Formula; Space group; Functional; Atomic volume [Å^3/atom]
CaSiO2S; P4mm; SevenNet-l3i5 (machine-learned potential); 13.5
GaInNSb; No. 31; HSE; 21.1